Calculated properties

Compound & Space group & System & Method & Result & observed \\
\hline
TlSbO3 & P-3 & - & r2SCAN+rVV10 & mass density 6.62 g/cm^3; signed distance to the hull of all other phases (positive above) 138 meV/atom; energy of cohesion 4.03 eV per atom & - \\
ordered Rb₀.₅Na₀.₅PO₃ & P1, no. 1 & - & r2SCAN & mass density 2.95 g/cm^3; energy of cohesion 4.96 eV per atom & - \\
Pt3CrO8 & P2/m & - & r2SCAN & mass density 10.11 g/cm^3; signed distance to the hull of all other phases (positive above) 10 meV/atom; energy of cohesion 4.61 eV per atom; N(EF) 0.40 per eV per atom & - \\
TcFeO₃ & Pnma, no. 62 & - & r2SCAN+U & mass density 6.35 g/cm^3 & - \\
AlLi₃N₂ & I4̄2d, no. 122 & - & r2SCAN & mass density 2.39 g/cm^3; signed distance to the hull of all other phases (positive above) 48 meV/atom; energy of cohesion 3.93 eV per atom & AlLi3N2 (cubic, Ia-3): density 2.33 g/cm³ (experimental) \\
Li2CeAs2 & P-3m1 & - & r2SCAN & mass density 4.68 g/cm^3; signed distance to the hull of all other phases (positive above) 12 meV/atom; energy of cohesion 3.72 eV per atom & - \\
cubic ScB₁₂ & - & - & PBE & mass density 2.85 g/cm^3; signed distance to the hull of all other phases (positive above) -18 meV/atom; energy of cohesion 6.30 eV per atom; N(EF) 0.08 per eV per atom & density 2.836 g/cm³ (cubic, X-ray density) \\
Ni₄Fe₃V & Cmmm, no. 65 & - & r2SCAN+rVV10 & mass density 8.45 g/cm^3; energy of cohesion 5.03 eV per atom; N(EF) 0.568 per eV per atom & - \\
InCu₄Gd & F4̄3m, no. 216 & - & r2SCAN+rVV10 & mass density 9.48 g/cm^3; energy of cohesion 4.20 eV per atom; N(EF) 0.02 per eV per atom & - \\
V2OTe2 & I4/mmm & - & r2SCAN & mass density 5.50 g/cm^3; signed distance to the hull of all other phases (positive above) 21 meV/atom; energy of cohesion 4.59 eV per atom; N(EF) 0.45 per eV per atom & - \\
Cr₄Sc₂Ge₅ & Ibam, no. 72 & - & r2SCAN & mass density 6.29 g/cm^3; signed distance to the hull of all other phases (positive above) -6 meV/atom; energy of cohesion 4.13 eV per atom; N(EF) 0.43 per eV per atom & - \\
LiCoCrO₇P & P1, no. 1 & - & r2SCAN+U & mass density 3.43 g/cm^3 & - \\
MnMgBiRbO₆ & P312, no. 149 & - & r2SCAN+rVV10 & mass density 4.84 g/cm^3; signed distance to the hull of all other phases (positive above) 86 meV/atom; energy of cohesion 4.43 eV per atom & - \\
LaBaKI₆ & Fdd2, no. 43 & - & r2SCAN & mass density 3.47 g/cm^3; energy of cohesion 3.42 eV per atom & - \\
Hf3Ge2O10 & P-1 & - & PBE & mass density 8.26 g/cm^3; signed distance to the hull of all other phases (positive above) 142 meV/atom; energy of cohesion 6.44 eV per atom & - \\
TcTiO₄ & I4₁md, no. 109 & - & r2SCAN & mass density 5.40 g/cm^3; signed distance to the hull of all other phases (positive above) 10 meV/atom; energy of cohesion 6.20 eV per atom & - \\
Co₄N & P3̄m1, no. 164 & - & r2SCAN & mass density 8.44 g/cm^3; signed distance to the hull of all other phases (positive above) 221 meV/atom; energy of cohesion 4.53 eV per atom; N(EF) 0.49 per eV per atom & - \\
Ta₄SiC₃ & P6₃/mmc, no. 194 & - & PBE & mass density 13.06 g/cm^3; signed distance to the hull of all other phases (positive above) 47 meV/atom; energy of cohesion 8.14 eV per atom; N(EF) 0.45 per eV per atom & - \\
VOF & Pnma & - & r2SCAN+U & mass density 3.97 g/cm^3; signed distance to the hull of all other phases (positive above) 23 meV/atom & VOF (rutile, P42/mnm): density 4.46 g/cm³ (directly observed density) \\
MnYO₃ & Cc, no. 9 & - & r2SCAN+U+rVV10 & mass density 5.59 g/cm^3; signed distance to the hull of all other phases (positive above) 72 meV/atom; N(EF) 0.04 per eV per atom & MnYO3 (hexagonal, P63cm): density 5.14 g/cm³ (single crystal) \\
MgAc₂GeO₆ & Fm3̄m, no. 225 & - & r2SCAN & mass density 8.79 g/cm^3; signed distance to the hull of all other phases (positive above) -28 meV/atom; energy of cohesion 6.09 eV per atom & - \\
Dy₃Si₂O₆Cl₅ & C2/m, no. 12 & - & r2SCAN+rVV10 & mass density 4.46 g/cm^3; signed distance to the hull of all other phases (positive above) 11 meV/atom & - \\
Nb₂MgLiB₆ & R3m, no. 160 & nonmagnetic calculation & r2SCAN & mass density 4.47 g/cm^3; energy of cohesion 5.87 eV per atom; N(EF) 0.21 per eV per atom & - \\
Ti3Br8 & C2 & - & r2SCAN+rVV10 & mass density 4.44 g/cm^3; signed distance to the hull of all other phases (positive above) -20 meV/atom; energy of cohesion 3.86 eV per atom & - \\
Be₂NF & Ima2, no. 46 & - & PBE & mass density 2.21 g/cm^3; energy of cohesion 5.24 eV per atom & - \\
Ru₈Ca₄B₇ & Pm, no. 6 & nonmagnetic calculation & r2SCAN & mass density 6.68 g/cm^3; energy of cohesion 5.67 eV per atom; N(EF) 0.39 per eV per atom & - \\
Ru₃FeCe₂ & R3̄m, no. 166 & - & r2SCAN & mass density 10.11 g/cm^3; signed distance to the hull of all other phases (positive above) 58 meV/atom; energy of cohesion 5.53 eV per atom; N(EF) 0.82 per eV per atom & - \\
AuYSi & P6̄m2, no. 187 & - & r2SCAN & mass density 8.36 g/cm^3; energy of cohesion 4.98 eV per atom; N(EF) 0.48 per eV per atom & - \\
CuCaN & P4/mmm, no. 123 & - & r2SCAN+rVV10 & mass density 4.30 g/cm^3; signed distance to the hull of all other phases (positive above) 90 meV/atom; energy of cohesion 4.31 eV per atom; N(EF) 0.16 per eV per atom & - \\
TeSe2 & P-3m1 & - & vdW-DF-cx & mass density 6.02 g/cm^3; signed distance to the hull of all other phases (positive above) -17 meV/atom; N(EF) 0.01 per eV per atom & - \\
CuBi₂KS₄ & Cmc2₁, no. 36 & - & r2SCAN+rVV10 & mass density 5.58 g/cm^3; signed distance to the hull of all other phases (positive above) 2 meV/atom; energy of cohesion 3.47 eV per atom & - \\
PbK₂P₄O₁₂ & I4/mcm, no. 140 & nonmagnetic calculation & r2SCAN & mass density 3.66 g/cm^3; energy of cohesion 5.05 eV per atom & PbK2P4O12 (tetragonal, I-4): density 3.524 g/cm³ (X-ray diffraction) \\